DFT results

HSE06 hybrid DFT gives an Au interstitial defect in ferroelectric orthorhombic ZrO2 (μi = μi(pure element) for every species) (remark: a lower state may be missing; not checked against measurements) a formation energy with Fermi level in mid gap of 6.82 eV, a most stable charge with Fermi level in mid gap of 1 e, a formation energy with Fermi level at valence band top (charge +4) of -0.05 eV, a formation energy with Fermi level at valence band top (charge +3) of 0.39 eV and a formation energy with Fermi level at valence band top (charge +1) of 4.06 eV. scalar-relativistic Hartree-Fock gives an isolated system of one neutral lithium atom and one neutral argon atom (lowest potential curve found, separated-atom asymptote set to zero) (remark: not checked against measurements) an interaction energy (2 Å apart) of 0.680 eV, an interaction energy (2.2 Å apart) of 0.425 eV, an interaction energy (2.4 Å apart) of 0.308 eV, an interaction energy (2.6 Å apart) of 0.244 eV, an interaction energy (2.8 Å apart) of 0.197 eV and an interaction energy (3 Å apart) of 0.159 eV. GGA-PBEsol predicts that wurtzite AlN doped with 16.7% In on the cation sites ((0001) film, εxx = εyy = -3%, single SQS cell (Al40In8N48)) (remark: not checked against measurements) has a static permittivity perpendicular to c (at fixed strain) of 8.49 and a static permittivity along c (at fixed strain) of 9.87. RPBE + defect scattering theory predicts that a S dopant on a Co site in cobalt silicide CoSi2 (space group Fm-3m) (remark: not checked against measurements) has a residual resistivity in the dilute limit of 12.4 μΩ cm per at.%. BEEF-vdW on rev-vdW-DF2 geometries gives an ordered monolayer of the carboxylic acid C12H22O2 (R-COOH → RCOO* + ½ H2, R = undec-10-enyl) on bare Cu(111) surface (Γ = 3.64 molecules nm⁻², 1/cell) (remark: this kind of calculation missed its lab check; such changes were mostly too negative) a change in work function on coating of -0.53 eV. r²SCAN + spin-orbit coupling gives the zirconium copper phosphide ZrCu2P2 (space group P-3m1) (relaxed using the r2SCAN functional) a ballistic conductance per area (across the (0001) plane) of 0.214 ×10¹⁵ S/m², a ballistic conductance per area (across the (10-10) plane) of 0.157 ×10¹⁵ S/m², a ballistic conductance per area (across the (11-20) plane) of 0.154 ×10¹⁵ S/m² and a ballistic conductance per area (across the (10-11) plane) of 0.170 ×10¹⁵ S/m². ωB97M-V//r²SCAN+rVV10 gives the reaction O-H* + Ta(NMe2)5 → O-Ta(NMe2)4* + HNMe2 (Ta(NMe2)5 = pentakis(dimethylamido)tantalum) on amorphous Al2O3 surface with an OH density of 7.2 nm⁻² (slab cell with a surface area of 1.11 nm²) (remark: not checked against measurements; one patch of a glass that a learned potential made; other bonds change too; the slab has a lower form) a reaction energy (from the separated reactants to the adsorbed products) of -2.45 eV, a reaction energy (from the separated reactants to the separated products) of -1.48 eV and a desorption energy of the gaseous product of 0.97 eV. transition-state theory on rev-vdW-DF2//r²SCAN+rVV10 predicts that the reaction [C4H9O3P]H* + Hf(MeCp)2Me(OMe) → [C4H9O3P]Hf(MeCp)2(OMe)* + CH4 (Hf(MeCp)2Me(OMe) = methoxo(methyl)bis(methylcyclopentadienyl)hafnium) at a full inhibitor layer of butylphosphonic acid (bound by BuPO3H2 + OH* → PC4H10O3* + H2O; 3.4 per nm²), less one molecule per cell, on amorphous SiO2 with 4.1 OH per nm² (1.45 nm² cell, gas at 10 Pa) (remark: not checked against measurements; from a constrained structure, not a true saddle; one patch of a glass that a learned potential made; the slab has a lower form; the true top may be higher; with estimated vibrations) has a log10 of the net rate per site in s⁻¹, ignoring competing reactions (150 °C) of -3.4, a log10 of the net rate per site in s⁻¹, ignoring competing reactions (250 °C) of -3.4 and a log10 of the net rate per site in s⁻¹, ignoring competing reactions (350 °C) of -3.5. vdW-DF2 predicts that SiH(NMe2)3 adsorbed on TiN(111), with a full layer of O in the places of the next N (coverage 1.08 per nm², intact) (remark: an idealized termination; at best metastable, as a reacted form is lower in r2SCAN+rVV10; a bond of the surface opens) has a shortest bond from adsorbate N to surface Ti of 2.32 Å. HSE06 + Boltzmann transport with a constant mean free path gives intermetallic LuPdSn (space group P-62m) (relaxed using the r2SCAN functional) (remark: the same calculation in r2SCAN missed its lab check; so anisotropic that a polycrystal's value can lie far from the mean) an ordinary weak-field Hall coefficient at 295 K (negative if electron-like) (field along a) of 1.12 ×10⁻¹⁰ m³/C, an ordinary weak-field Hall coefficient at 295 K (negative if electron-like) (field along c) of 26.3 ×10⁻¹⁰ m³/C and an ordinary weak-field Hall coefficient at 295 K (negative if electron-like) (averaged over directions) of 9.53 ×10⁻¹⁰ m³/C. DD-PBE0 on HSE06 geometries predicts that a Fe dopant on a Hf site in baddeleyite-type HfO2 (charge -1, spin 5/2, about C1 symmetry, nucleus: O with 2 Hf at 2.02 to 2.03 Å and 1 Fe at 2.06 Å, 2.06 Å from the atom with the most spin) has an isotropic ¹⁷O hyperfine coupling a of -11.1 MHz, an axial ¹⁷O hyperfine coupling b (A∥ = a + 2b) of -3.67 MHz, a quadrupole coupling eQVzz/h of ¹⁷O of -1.19 MHz and a net spin on the atom (in its Voronoi cell) of 0.124 electrons. r²SCAN molecular dynamics gives the recoil ejection of SiH from the surface of Si0.5Ge0.5(100)-(2×1), with one H on each dimer atom (kick along the outward normal to the group SiH as a whole, which has 3 Si-Ge bonds to the surface and whose Si lies 1.47 Å below the highest atom, 1.22 nm² cell at 0 K, one trajectory after a recoil of 8.318 eV) a magnetic moment within the SiH's atomic spheres (at 7.36 fs) of 0.00 μB, a magnetic moment within the SiH's atomic spheres (at 15.29 fs) of 0.00 μB, a magnetic moment within the SiH's atomic spheres (at 24.3 fs) of 0.01 μB, a magnetic moment within the SiH's atomic spheres (at 35.74 fs) of 0.01 μB, a magnetic moment within the SiH's atomic spheres (at 50.16 fs) of 0.01 μB and a magnetic moment within the SiH's atomic spheres (at 68.51 fs) of 0.13 μB.